First-principles data

[PET-OMat-S (machine-learned potential)] La2CrFeB8 (Amm2): bulk modulus = 176 GPa
[r2SCAN meta-GGA] TiWGe2Si2 (F222): bulk modulus = 154 GPa